First-principles data

Task: estimate the PBEsol result for hexagonal Y2MoN2O2 in P-6m2.
Answer: density of states within about 0.2 eV of the Fermi energy 0.308 states/eV per atom and largest atomic spin magnetic moment 0.665 μB

Q: What does r²SCAN+rVV10 give for Bi2SbTe3 in P-3m1 (-0.8% biaxial strain in the (0001) plane)?
A: The density of states within about 0.2 eV of the Fermi energy is 0.635 states/eV per atom.

Task: estimate the SCAN result for monoclinic TiIrCo2Si4 in Pm (at p = 4 GPa).
Answer: density of states within about 0.2 eV of the Fermi energy 0.639 states/eV per atom

Q: What does r²SCAN+D3(BJ) give for AuAlI4 in R-3m (at 1 GPa)?
A: The density of states within about 0.2 eV of the Fermi energy is 0.768 states/eV per atom.

Task: estimate the r2SCAN result for hexagonal CuAl in P-6m2.
Answer: density of states within about 0.2 eV of the Fermi energy 0.216 states/eV per atom and ⟨v_F⟩ 8.530 10⁵ m/s

Task: estimate the PBEsol result for orthorhombic Ag5CuSn2 in Pmm2.
Answer: density of states within about 0.2 eV of the Fermi energy 0.270 states/eV per atom, arithmetic mean of the Voigt and Reuss shear moduli 27.56 GPa, Young's modulus (Voigt–Reuss–Hill average) 75.98 GPa, Poisson's ratio (Hill) 0.379, polycrystalline P-wave velocity 3.762 km s⁻¹ and v_t (polycrystal) 1.662 km s⁻¹

Q: What does MS2 give for delta-TaN in Fm-3m (remark: doubtful)?
A: The density of states within about 0.2 eV of the Fermi energy is 0.375 states/eV per atom.

Q: What does PBE give for tetragonal Ru2PtNi in P4mm ((001)-plane biaxial strain: +1.2%)?
A: The density of states within about 0.2 eV of the Fermi energy is 1.309 states/eV per atom, the ⟨v_F⟩ is 3.509 10⁵ m/s, the strain energy per atom is 4.418 meV atom⁻¹ and the average in-plane stress (tensile positive) is 4.277 GPa.